First-principles data

FeSi-type RuSi, Ag interstitial
functional: DD-RSH-CAM
shortest Ag–Si bond length, q = 0: 2.19 Å
shortest Ag–Si bond length, q = -1: 2.19 Å